Relaxed structures from a DFT study of As on Si's site at the perfect screw dislocation in Si (Fd-3m)

They can include metastable forms and reference structures, such as a clean host or a free molecule. Learned potentials proposed many of the starting structures, and made any amorphous part.

The defect in the dipole's cell (AsSi575, net moment 1 μB), relaxed in r2SCAN:
576
Lattice="20.3435 -18.8596 1.9249 19.8426 18.8596 -1.9245 0 0 15.3992" pbc="T T T"
Si 28.888 9.819 -0.947
Si 13.283 8.966 -0.692
Si 26.654 9.076 -0.726
Si 13.278 6.61 -0.626
Si 15.504 9.769 -0.554
Si 24.411 13.01 -0.572
Si 17.762 5.875 -0.46
Si 24.436 5.928 -0.524
Si 19.972 9.039 -0.492
Si 22.193 9.845 -0.532
Si 15.505 12.126 -0.526
Si 22.188 12.203 -0.484
Si 19.98 6.683 -0.447
Si 17.722 12.931 -0.448
Si 17.79 3.521 -0.319
Si 17.703 15.286 -0.32
Si 19.913 16.103 -0.295
Si 13.569 -0.452 0.05
Si 15.734 0.364 -0.028
Si 39.064 0.382 0.003
Si 19.852 18.455 -0.049
Si 5.595 0.443 0.081
Si 28.796 0.533 0.299
Si 24.647 -3.503 0.395
Si 13.503 -2.811 0.361
Si 5.484 2.787 0.358
Si 34.585 3.489 0.359
Si 26.87 -2.695 0.536
Si 11.318 -3.7 0.646
As 32.337 2.6 0.563
Si 7.716 3.51 0.608
Si 11.305 -6.019 0.722
Si 7.709 5.885 0.703
Si 29.144 -6.669 0.836
Si 30.008 6.685 0.866
Si 30.016 9.041 0.932
Si 9.053 -6.682 1.048
Si 9.924 6.654 1.049
Si 9.924 9.018 0.969
Si 31.36 -5.9 1.178
Si 27.758 6.01 1.184
Si 12.16 9.762 1.188
Si 25.544 9.852 1.246
Si 31.353 -3.524 1.271
Si 27.736 3.692 1.263
Si 14.408 5.845 1.346
Si 25.544 12.216 1.304
Si 6.763 -2.663 1.379
Si 12.203 2.678 1.35
Si 16.631 6.644 1.439
Si 23.321 6.709 1.411
Si 16.625 9 1.387
Si 23.317 9.066 1.376
Si 18.846 9.805 1.432
Si 14.38 12.912 1.383
Si 4.544 -3.486 1.5
Si 33.587 -2.808 1.506
Si 25.555 2.797 1.54
Si 14.423 3.487 1.493
Si 21.102 5.903 1.485
Si 18.839 12.161 1.472
Si 21.056 12.967 1.464
Si 10.285 -0.548 1.603
Si 18.914 2.734 1.639
Si 21.124 3.547 1.619
Si 21.029 15.321 1.602
Si 33.48 -0.464 1.789
Si 25.502 0.437 1.843
Si 23.337 -0.381 1.919
Si 2.197 0.416 1.905
Si 12.404 0.355 1.884
Si 18.988 0.385 1.905
Si 35.701 0.356 1.896
Si 16.782 -0.431 1.955
Si 6.675 -0.338 2.028
Si 19.158 -16.126 2.177
Si 21.368 -15.306 2.2
Si 21.279 -3.54 2.209
Si 16.832 -2.784 2.187
Si 21.346 -12.951 2.333
Si 19.088 -6.701 2.339
Si 21.307 -5.894 2.349
Si 14.619 -3.588 2.291
Si 23.49 -2.723 2.255
Si 35.651 2.698 2.262
Si 4.36 3.576 2.284
Si 16.88 -12.223 2.376
Si 23.565 -12.147 2.408
Si 16.872 -9.862 2.427
Si 23.565 -9.789 2.44
Si 19.095 -9.058 2.382
Si 14.631 -5.943 2.422
Si 14.648 -13.014 2.466
Si 25.791 -6.626 2.513
Si 10.154 -2.772 2.513
Si 12.41 -9.086 2.628
Si 25.785 -8.982 2.577
Si 12.415 -6.738 2.634
Si 28.041 -3.492 2.581
Si 28.028 -5.861 2.7
Si 8.812 2.869 2.655
Si 31.064 3.589 2.688
Si 31.132 5.923 2.746
Si 28.804 0.575 2.821
Si 8.71 0.563 2.931
Si 28.888 9.837 2.914
Si 7.933 -5.864 3.04
Si 11.057 5.85 3.042
Si 32.508 -6.746 3.102
Si 28.854 2.884 3.128
Si 7.945 -3.495 3.156
Si 30.25 -2.766 3.218
Si 11.06 3.484 3.183
Si 13.282 6.635 3.229
Si 26.656 6.722 3.168
Si 13.276 8.998 3.163
Si 26.658 9.079 3.153
Si 24.435 5.934 3.335
Si 15.504 9.78 3.294
Si 22.191 9.838 3.315
Si 15.497 12.136 3.321
Si 24.408 13 3.267
Si 34.713 -3.59 3.431
Si 17.756 5.866 3.386
Si 19.975 6.676 3.399
Si 19.97 9.032 3.354
Si 22.187 12.195 3.362
Si 17.716 12.94 3.402
Si 36.926 -2.786 3.542
Si 3.395 -2.718 3.482
Si 15.563 2.698 3.475
Si 17.779 3.511 3.526
Si 24.446 3.58 3.465
Si 17.694 15.296 3.532
Si 22.239 2.768 3.567
Si 19.905 16.107 3.559
Si 26.769 -0.334 3.717
Si 3.241 -0.378 3.819
Si 36.874 -0.432 3.774
Si 15.606 0.356 3.83
Si 22.292 0.417 3.832
Si 32.495 0.364 3.828
Si 39.081 0.384 3.828
Si 19.831 18.457 3.824
Si 13.38 -0.459 3.932
Si 20.102 -0.402 3.859
Si 5.406 0.437 3.899
Si 22.493 -16.094 4.099
Si 18.028 -15.345 4.132
Si 17.952 -3.569 4.127
Si 20.163 -2.754 4.104
Si 30.382 -0.544 4.133
Si 24.638 -3.485 4.242
Si 13.49 -2.803 4.21
Si 5.471 2.796 4.209
Si 34.513 3.492 4.244
Si 18.004 -12.989 4.28
Si 24.686 -12.93 4.335
Si 20.225 -12.18 4.267
Si 20.219 -9.823 4.309
Si 15.755 -6.723 4.335
Si 22.438 -6.658 4.299
Si 17.974 -5.923 4.258
Si 13.535 -12.23 4.448
Si 15.757 -9.079 4.368
Si 22.442 -9.017 4.35
Si 24.661 -5.848 4.394
Si 26.857 -2.662 4.359
Si 32.295 2.681 4.404
Si 26.909 -12.149 4.506
Si 13.537 -9.879 4.507
Si 26.91 -9.794 4.518
Si 11.258 -3.524 4.46
Si 7.656 3.686 4.494
Si 11.264 -5.898 4.559
Si 7.668 6.005 4.568
Si 29.147 -6.683 4.69
Si 30.003 6.69 4.731
Si 29.139 -9.042 4.764
Si 9.928 9.026 4.82
Si 30.009 9.045 4.79
Si 9.048 -6.661 4.909
Si 9.921 6.668 4.894
Si 31.399 -6.019 5.013
Si 31.413 -3.699 5.084
Si 27.793 5.897 5.051
Si 12.158 9.777 5.065
Si 25.527 9.876 5.096
Si 6.773 -2.695 5.2
Si 12.213 2.649 5.228
Si 27.773 3.522 5.165
Si 14.408 5.832 5.193
Si 16.627 8.995 5.232
Si 23.31 9.068 5.228
Si 25.53 12.229 5.158
Si 14.383 12.912 5.242
Si 4.552 -3.503 5.337
Si 14.432 3.469 5.346
Si 21.095 5.906 5.334
Si 16.631 6.637 5.287
Si 23.312 6.711 5.263
Si 18.849 9.803 5.279
Si 18.844 12.161 5.316
Si 21.064 12.97 5.31
Si 33.598 -2.808 5.36
Si 25.554 2.791 5.401
Si 21.042 15.327 5.445
Si 8.691 0.532 5.452
Si 18.904 2.736 5.486
Si 21.114 3.552 5.468
Si 6.572 -0.371 5.732
Si 33.661 -0.448 5.665
Si 18.968 0.384 5.731
Si 25.685 0.445 5.664
Si 16.779 -0.434 5.758
Si 23.462 -0.373 5.762
Si 2.195 0.415 5.803
Si 35.827 0.362 5.756
Si 12.301 0.324 5.878
Si 19.161 -16.126 6.021
Si 21.373 -15.314 6.044
Si 16.825 -2.784 6.027
Si 14.615 -3.592 6.136
Si 21.289 -3.53 6.063
Si 23.505 -2.716 6.114
Si 35.671 2.702 6.098
Si 4.356 3.574 6.139
Si 21.352 -12.958 6.18
Si 16.881 -12.21 6.229
Si 19.098 -9.05 6.234
Si 19.093 -6.694 6.193
Si 21.313 -5.886 6.201
Si 14.659 -13.011 6.33
Si 23.571 -12.154 6.257
Si 16.876 -9.853 6.279
Si 23.564 -9.798 6.289
Si 14.631 -5.946 6.264
Si 25.791 -9.015 6.42
Si 12.407 -6.726 6.437
Si 25.786 -6.652 6.356
Si 28.009 -3.499 6.403
Si 8.821 2.755 6.361
Si 31.115 3.487 6.446
Si 12.404 -9.082 6.453
Si 28.01 -5.866 6.542
Si 10.163 -2.881 6.507
Si 31.133 5.857 6.573
Si 30.361 -0.575 6.654
Si 10.266 -0.576 6.782
Si 28.883 9.832 6.766
Si 7.916 -5.859 6.901
Si 30.258 -2.882 6.926
Si 11.041 5.846 6.885
Si 32.503 -6.727 6.999
Si 7.915 -3.494 7.036
Si 11.028 3.478 7.005
Si 26.646 6.733 6.974
Si 13.283 8.965 7.006
Si 26.651 9.081 6.977
Si 28.908 2.76 7.088
Si 13.278 6.61 7.073
Si 15.505 9.765 7.14
Si 24.411 13.01 7.129
Si 17.762 5.875 7.239
Si 24.432 5.93 7.178
Si 19.972 9.039 7.207
Si 22.193 9.845 7.169
Si 15.508 12.12 7.165
Si 22.188 12.203 7.216
Si 17.723 12.93 7.249
Si 34.71 -3.594 7.285
Si 3.416 -2.72 7.323
Si 15.58 2.706 7.335
Si 24.435 3.576 7.317
Si 19.98 6.682 7.253
Si 36.92 -2.785 7.403
Si 22.228 2.767 7.412
Si 17.79 3.521 7.382
Si 17.705 15.285 7.375
Si 19.915 16.102 7.402
Si 32.399 0.325 7.544
Si 22.286 0.414 7.638
Si 19.855 18.453 7.646
Si 13.57 -0.451 7.75
Si 3.373 -0.376 7.676
Si 20.08 -0.404 7.686
Si 26.664 -0.37 7.708
Si 36.872 -0.435 7.67
Si 15.735 0.364 7.672
Si 39.061 0.385 7.702
Si 5.597 0.442 7.78
Si 22.486 -16.092 7.959
Si 18.038 -15.339 7.98
Si 17.942 -3.564 7.974
Si 20.154 -2.754 7.95
Si 28.784 0.534 7.986
Si 18.012 -12.985 8.125
Si 20.23 -12.179 8.113
Si 22.437 -6.663 8.149
Si 17.965 -5.921 8.107
Si 24.644 -3.504 8.095
Si 13.504 -2.81 8.061
Si 5.485 2.786 8.056
Si 34.521 3.471 8.082
Si 24.688 -12.93 8.194
Si 20.222 -9.823 8.157
Si 15.75 -9.081 8.219
Si 22.443 -9.019 8.198
Si 15.746 -6.723 8.186
Si 24.66 -5.863 8.241
Si 26.865 -2.695 8.236
Si 32.303 2.644 8.219
Si 13.521 -12.227 8.295
Si 11.318 -3.698 8.347
Si 7.717 3.51 8.306
Si 26.903 -12.129 8.404
Si 13.522 -9.863 8.354
Si 26.907 -9.778 8.395
Si 11.305 -6.017 8.424
Si 7.709 5.884 8.402
Si 29.144 -6.67 8.535
Si 29.143 -9.034 8.615
Si 30.014 6.67 8.566
Si 30.02 9.03 8.634
Si 9.924 6.652 8.748
Si 9.924 9.016 8.668
Si 9.051 -6.673 8.757
Si 31.359 -5.903 8.878
Si 27.761 6.006 8.881
Si 12.16 9.759 8.888
Si 25.543 9.853 8.949
Si 31.354 -3.528 8.97
Si 12.202 2.679 9.05
Si 27.749 3.687 8.959
Si 14.408 5.845 9.045
Si 25.543 12.217 9.006
Si 6.763 -2.663 9.081
Si 16.631 6.643 9.138
Si 23.321 6.709 9.114
Si 16.625 8.999 9.085
Si 23.316 9.066 9.079
Si 18.846 9.804 9.131
Si 14.387 12.893 9.076
Si 4.545 -3.486 9.2
Si 33.589 -2.811 9.213
Si 25.564 2.796 9.239
Si 14.423 3.487 9.193
Si 21.102 5.904 9.187
Si 18.838 12.16 9.17
Si 21.056 12.967 9.163
Si 10.285 -0.547 9.304
Si 18.912 2.735 9.343
Si 21.123 3.547 9.325
Si 21.029 15.321 9.301
Si 33.479 -0.467 9.487
Si 25.499 0.436 9.544
Si 23.335 -0.382 9.62
Si 2.2 0.416 9.602
Si 12.404 0.355 9.584
Si 18.988 0.385 9.606
Si 35.7 0.356 9.598
Si 16.782 -0.431 9.656
Si 6.675 -0.338 9.728
Si 19.156 -16.123 9.875
Si 21.367 -15.306 9.898
Si 21.278 -3.54 9.909
Si 16.832 -2.784 9.887
Si 21.346 -12.951 10.032
Si 19.088 -6.7 10.039
Si 21.306 -5.894 10.049
Si 14.619 -3.589 9.992
Si 23.489 -2.724 9.955
Si 35.655 2.7 9.954
Si 4.361 3.575 9.983
Si 16.879 -12.22 10.074
Si 23.565 -12.148 10.107
Si 16.874 -9.862 10.125
Si 23.565 -9.79 10.14
Si 19.096 -9.057 10.081
Si 14.631 -5.943 10.122
Si 14.656 -13.026 10.166
Si 25.79 -6.628 10.212
Si 10.153 -2.77 10.214
Si 12.412 -9.089 10.328
Si 25.784 -8.983 10.276
Si 12.416 -6.741 10.334
Si 28.039 -3.495 10.279
Si 31.156 3.476 10.282
Si 28.027 -5.864 10.399
Si 8.811 2.869 10.354
Si 31.152 5.842 10.416
Si 28.803 0.562 10.507
Si 8.709 0.563 10.631
Si 28.894 9.824 10.615
Si 7.932 -5.861 10.746
Si 11.057 5.85 10.742
Si 32.509 -6.75 10.801
Si 28.907 2.866 10.798
Si 7.945 -3.493 10.861
Si 30.249 -2.775 10.917
Si 11.059 3.484 10.883
Si 13.282 6.635 10.929
Si 26.662 6.717 10.868
Si 13.276 8.997 10.863
Si 26.662 9.074 10.853
Si 24.439 5.932 11.036
Si 15.505 9.776 10.994
Si 22.189 9.839 11.016
Si 15.5 12.13 11.02
Si 24.407 13 10.968
Si 34.726 -3.618 11.117
Si 17.755 5.868 11.087
Si 19.974 6.677 11.099
Si 19.968 9.033 11.055
Si 22.186 12.196 11.063
Si 17.717 12.937 11.102
Si 36.93 -2.793 11.238
Si 3.395 -2.718 11.181
Si 15.561 2.698 11.175
Si 17.776 3.512 11.228
Si 24.46 3.577 11.167
Si 17.695 15.293 11.231
Si 22.247 2.767 11.269
Si 19.906 16.105 11.258
Si 26.77 -0.34 11.414
Si 3.241 -0.378 11.518
Si 36.885 -0.439 11.465
Si 32.509 0.339 11.535
Si 15.605 0.356 11.53
Si 22.293 0.417 11.534
Si 39.089 0.38 11.524
Si 19.833 18.455 11.523
Si 13.38 -0.459 11.631
Si 20.103 -0.402 11.56
Si 5.406 0.438 11.599
Si 22.495 -16.094 11.796
Si 18.03 -15.347 11.835
Si 17.952 -3.569 11.827
Si 20.163 -2.754 11.805
Si 30.384 -0.552 11.822
Si 24.637 -3.487 11.941
Si 13.49 -2.804 11.91
Si 5.471 2.796 11.909
Si 34.52 3.486 11.939
Si 18.005 -12.99 11.977
Si 24.686 -12.931 12.035
Si 20.226 -12.18 11.967
Si 20.22 -9.823 12.008
Si 22.442 -9.017 12.05
Si 15.755 -6.727 12.034
Si 22.438 -6.658 11.998
Si 17.973 -5.924 11.958
Si 13.536 -12.242 12.139
Si 15.756 -9.084 12.067
Si 24.661 -5.85 12.093
Si 26.856 -2.666 12.057
Si 32.31 2.656 12.11
Si 26.909 -12.15 12.205
Si 13.537 -9.889 12.205
Si 26.91 -9.795 12.218
Si 11.258 -3.525 12.16
Si 7.656 3.686 12.194
Si 11.265 -5.9 12.258
Si 7.668 6.005 12.268
Si 29.147 -6.686 12.389
Si 30.025 6.638 12.413
Si 29.139 -9.044 12.463
Si 9.928 9.026 12.52
Si 30.022 9.008 12.481
Si 9.05 -6.67 12.61
Si 9.921 6.668 12.594
Si 31.399 -6.024 12.712
Si 27.805 5.885 12.747
Si 31.415 -3.705 12.782
Si 27.82 3.511 12.848
Si 12.158 9.776 12.765
Si 25.529 9.874 12.794
Si 6.771 -2.692 12.901
Si 12.211 2.649 12.928
Si 14.407 5.832 12.893
Si 16.626 8.997 12.935
Si 23.311 9.067 12.927
Si 25.53 12.227 12.857
Si 14.386 12.904 12.943
Si 4.55 -3.502 13.038
Si 33.616 -2.856 13.044
Si 14.431 3.469 13.046
Si 21.095 5.907 13.034
Si 16.63 6.639 12.989
Si 23.313 6.71 12.962
Si 18.848 9.804 12.98
Si 18.843 12.161 13.017
Si 21.062 12.971 13.011
Si 25.586 2.786 13.095
Si 21.04 15.327 13.146
Si 8.69 0.533 13.152
Si 18.905 2.736 13.185
Si 21.116 3.552 13.166
Si 33.7 -0.513 13.329
Si 6.57 -0.369 13.433
Si 35.843 0.348 13.447
Si 18.968 0.384 13.431
Si 25.694 0.441 13.363
Si 16.778 -0.435 13.458
Si 23.467 -0.373 13.462
Si 2.196 0.414 13.503
Si 12.3 0.324 13.577
Si 19.169 -16.13 13.716
Si 21.378 -15.314 13.743
Si 16.825 -2.785 13.727
Si 14.614 -3.595 13.836
Si 21.29 -3.53 13.763
Si 23.507 -2.716 13.813
Si 35.687 2.692 13.778
Si 4.356 3.575 13.839
Si 21.352 -12.958 13.88
Si 16.882 -12.213 13.927
Si 19.098 -9.051 13.934
Si 19.093 -6.694 13.892
Si 21.313 -5.886 13.901
Si 14.66 -13.017 14.026
Si 23.571 -12.154 13.957
Si 16.877 -9.855 13.978
Si 23.565 -9.798 13.989
Si 14.63 -5.949 13.963
Si 12.405 -9.089 14.149
Si 25.792 -9.014 14.12
Si 12.407 -6.731 14.135
Si 25.787 -6.651 14.056
Si 28.012 -3.498 14.099
Si 8.82 2.755 14.061
Si 28.013 -5.866 14.241
Si 10.163 -2.882 14.206
Si 31.124 3.47 14.15
Si 30.361 -0.569 14.341
Si 31.144 5.846 14.292
Si 10.266 -0.576 14.481
Si 7.916 -5.86 14.598
Si 30.264 -2.88 14.623
Si 11.04 5.846 14.585
Si 32.503 -6.728 14.7
Si 7.915 -3.495 14.735
Si 11.028 3.478 14.705
Si 26.651 6.728 14.668
Si 28.916 2.76 14.808
Si 34.715 -3.605 14.986
Si 3.414 -2.72 15.024
Si 15.579 2.706 15.033
Si 24.446 3.573 15.006
Si 36.922 -2.789 15.102
Si 22.235 2.767 15.106
Si 32.45 0.233 15.184
Si 22.289 0.414 15.336
Si 3.371 -0.376 15.377
Si 20.082 -0.404 15.385
Si 26.674 -0.369 15.41
Si 36.876 -0.44 15.37
Si 20.155 -2.754 15.65
Si 22.488 -16.092 15.659
Si 18.05 -15.341 15.677
Si 17.943 -3.565 15.673
Si 18.011 -12.987 15.824
Si 20.23 -12.18 15.813
Si 22.438 -6.663 15.848
Si 17.965 -5.921 15.807
Si 24.688 -12.929 15.894
Si 20.222 -9.824 15.856
Si 15.751 -9.081 15.918
Si 22.443 -9.019 15.898
Si 15.746 -6.724 15.886
Si 24.661 -5.862 15.94
Si 13.524 -12.224 15.988
Si 26.903 -12.128 16.104
Si 13.521 -9.86 16.054
Si 26.907 -9.777 16.095
Si 29.143 -9.033 16.315
